Calculated properties

r2SCAN gives DyHf4O2N4 (Cmcm) (remark: 4f levels left out) a calculated energy gap of 0.00 eV.
r2SCAN, against HSE06's band edges gives a H interstitial in Cu2CdSnSe3S (Cm) a formation energy of H_i⁺ at the VBM of 0.93 eV.
r2SCAN gives the (3 1 0) face of Nb3Be2B4 (C2/m) a γ_surf of 2.88 J m⁻².
r2SCAN predicts that the (1 1 -1) face of BaYCl5 (C2/c) has a γ_surf of 0.23 J m⁻².
G0W0 from r2SCAN gives In2GeSe (I-42d) (against: InP) a calculated Eg (G0W0) of 0.40 eV.
r2SCAN gives RaSi4O9 (P-6c2) a magnetic moment per atom of 0.00 μB/atom.
r2SCAN+U predicts that HgZn8Fe3(PO4)8 (P-1) (remark: the magnetic order is undecided) has a maximum on-site magnetic moment of 3.56 μB, a magnetisation μ0M of 0.22 T and an energetic preference for ferromagnetism over the lowest-lying alternative ordering of 0.0 meV per magnetic atom.
r2SCAN+D4 predicts that Ge3AsTe6 (P2_1/m) has a sliding barrier ΔE_slide of 12.32 meV/Å^2 and an interlayer sliding barrier (at the harder gap if there are two) of 12.32 meV/Å^2.
r2SCAN gives the (103) surface of CaMgGa3 (I-4m2) a γ_surf of 0.87 J m⁻².
PBEsol gives In2GeTe (I-42d) a V/N of 32.3 Å^3/atom.
the study of a defect (r2SCAN, against HSE06's band edges) gives interstitial Ca in calcium ferrite-type CaAl2O4 (Pnma) an energy of formation of the defect with the Fermi energy at the gap centre, in the growth limit that favours it of 7.51 eV and a midgap interstitial formation energy E_form relative to the elemental phase of 6.43 eV.
r2SCAN+rVV10 gives Mg24Zn7MoTe32 (P-42m) an E_form of -0.84 eV atom⁻¹.